crystal & system & theory & remark & electron-impact TICS at 50 eV [Å²] & electron-impact TICS at 70 eV [Å²] & electron-impact TICS at 100 eV [Å²] & electron-impact TICS at 200 eV [Å²] & electron-impact TICS at 500 eV [Å²] & electron-impact TICS at 1000 eV [Å²] \\
\hline
gaseous InMe(NH2) & name: amido(methyl)indium & binary-encounter-Bethe (BEB) theory on G0W0 levels//ωB97X-D3(BJ) & not checked against measurements & 10.6 & 11.1 & 10.8 & 8.72 & 5.26 & 3.24 \\
gaseous CoCp(CO)(NMe3) & name: carbonyl(cyclopentadienyl)(trimethylamine)cobalt & binary-encounter-Bethe (BEB) theory on G0W0 levels//ωB97X-D3(BJ) & not checked against measurements; a ground state's spin is unsure & 29.1 & 31.3 & 31.1 & 25.7 & 15.7 & 9.73 \\
gaseous Zr(OMe)3 & name: trimethoxozirconium & binary-encounter-Bethe (BEB) theory on G0W0 levels//ωB97X-D3(BJ) & not checked against measurements & 19.0 & 20.3 & 19.9 & 16.2 & 9.66 & 5.90 \\
gaseous MoCpF2 & name: (cyclopentadienyl)difluoromolybdenum & binary-encounter-Bethe (BEB) theory on G0W0 levels//ωB97X-D3(BJ) & not checked against measurements; a ground state's spin is unsure & 17.2 & 18.6 & 18.6 & 15.4 & 9.40 & 5.79 \\
gaseous Ta(NtBu)(NEtMe)3 & name: (tert-butylimido)tris(ethylmethylamido)tantalum (TBTEMT) & binary-encounter-Bethe (BEB) theory on G0W0 levels//ωB97X-D3(BJ) & not checked against measurements & 53.1 & 55.8 & 53.9 & 42.4 & 24.7 & 14.9 \\
gaseous Cu(acac)(C2Me2) & name: (acetylacetonato)(2-butyne)copper & binary-encounter-Bethe (BEB) theory on Hartree-Fock orbitals with an ωB97M-V threshold & not checked against measurements & 22.1 & 24.5 & 24.8 & 21.2 & 13.3 & 8.35 \\
gaseous W(CO)4(PMe3) & name: tetracarbonyl(trimethylphosphine)tungsten & binary-encounter-Bethe (BEB) theory on Hartree-Fock orbitals with an ωB97M-V threshold & not checked against measurements & 26.1 & 28.0 & 27.7 & 22.5 & 13.5 & 8.26 \\
gaseous Mg(NEtMe)(OH) & name: (ethylmethylamido)(hydroxo)magnesium & binary-encounter-Bethe (BEB) theory on G0W0 levels//ωB97X-D3(BJ) & not checked against measurements & 15.8 & 16.6 & 16.1 & 12.7 & 7.44 & 4.50 \\
gaseous BH2(PH3) & name: dihydrido(phosphine)boron & binary-encounter-Bethe (BEB) theory on G0W0 levels//ωB97X-D3(BJ) & not checked against measurements & 8.25 & 8.27 & 7.67 & 5.66 & 3.14 & 1.86 \\
gaseous GaMe(OSiH3) & name: methyl(siloxo)gallium & binary-encounter-Bethe (BEB) theory on G0W0 levels//ωB97X-D3(BJ) & not checked against measurements & 11.8 & 12.4 & 12.1 & 9.71 & 5.90 & 3.67 \\
gaseous RuCp(allyl)(CO) & name: (allyl)(carbonyl)(cyclopentadienyl)ruthenium & binary-encounter-Bethe (BEB) theory on G0W0 levels//ωB97X-D3(BJ) & not checked against measurements & 28.7 & 30.2 & 29.4 & 23.4 & 13.8 & 8.40 \\
gaseous W(O)Me & name: methyloxotungsten & binary-encounter-Bethe (BEB) theory on G0W0 levels//ωB97X-D3(BJ) & not checked against measurements & 10.2 & 10.7 & 10.4 & 8.28 & 4.90 & 2.98 \\
gaseous Mo(MeCp) & name: (methylcyclopentadienyl)molybdenum & binary-encounter-Bethe (BEB) theory on G0W0 levels//ωB97X-D3(BJ) & not checked against measurements & 22.5 & 23.1 & 22.0 & 17.1 & 9.86 & 5.94 \\